Simulation summary

| compound | system | method | result |
|---|---|---|---|
| Cu solute at the (11-24)[1-100] STGB in hcp Ru | taking the place of ruthenium atoms, 3.1 solute atoms per square nanometre | DFT-r2SCAN | d_min(Cu-Ru) 2.71 Å; Bader charge on the copper solute 0.07 e; normal expansion relative to the clean grain boundary -0.02 Å |
| Cu substituting for Al at the Σ9 (221)[1-10] symmetric tilt grain boundary in CsCl-type RuAl | 3.75 solute atoms per nm² | DFT-r2SCAN | d_min(Cu-Ru) 2.55 Å; d_min(Cu-Al) 2.62 Å; Bader charge on the copper solute -0.04 e; normal expansion relative to the clean grain boundary -0.05 Å |